1. interfacial silicon impurity on germanium lattice sites, TiGe2(010) on Ge(001), 1.24×10¹⁴ per cm²: DFT (r2SCAN) (remark: the Fermi level reaches a band edge; an idealized interface; this method failed its lab check) shift of the electron barrier (doped less clean) 0.00 eV